DFT results

With r2SCAN+rVV10, we obtain for Pt6 cluster adsorbed on clean AlN(10-10) (lowest heaped or upright form) a r_min(Pt-Pt) within the cluster of 2.50 angstrom, a d_min(N_surf) of 2.09 angstrom, a Q_Bader of the cluster of -1.42 e, a net Hirshfeld spin moment of the cluster of 0.0 μB and an E_adh, frozen free-cluster reference (positive = bound) of 12.28 eV. Calculations on an unsupported 5-cation-layer (111) slab cleaved from ferroelectric o-ZrO2 (Pca21) (polar axis c, with 1 × (3 O replaced by 2 N) on each face per 46 Å² cell) with LDA on r2SCAN+rVV10 geometries (remark: not checked against measurements; it may have no barrier to the lower form; only metastable) yield an electron potential energy in vacuum outside the positive polar surface minus that outside the negative one of 0.15 eV. Calculations on GaN (P63mc) at a doping level of 1.2×10²¹ cm⁻³ (2.78% substitution of N by Ge) (periodic array of neutral dopants, at the undoped r2SCAN lattice, no spin-orbit coupling) with LAK on r2SCAN geometries (remark: not checked against measurements; the valence band edge is ill-defined) yield a calculated mean energy of the second-lowest minority-spin impurity band in the gap (above the valence band edge) of 1.09 eV, a calculated bottom of the second-lowest minority-spin impurity band in the gap (above the valence band edge) of 0.84 eV, a calculated top of the second-lowest minority-spin impurity band in the gap (above the valence band edge) of 1.61 eV, a filling of the second-lowest minority-spin impurity band in the gap of 87 %, a share on Ge of the second-lowest minority-spin impurity band in the gap of 31 % and a percentage of the second-lowest-energy minority-spin dopant-induced gap band residing on atoms next to germanium of 28 %. Calculations on V_{N} in h-boron nitride (space group P6_3/mmc) (at the measured lattice, charge 0, spin 1/2, about Cs symmetry, nucleus: N with 3 B at 1.44 to 1.45 Å, 4.38 Å from the atom with the most spin, mean of 2 alike) with PBEsol on HSE06 geometries yield an a_iso(¹⁴N) of 1.55 MHz, an axial part b of the ¹⁴N hyperfine interaction (A∥ = a_iso + 2b) of 0.43 MHz, a ¹⁴N NQCC of 0.15 MHz and a site spin magnetisation (Voronoi-cell integration) of 0.009 electrons.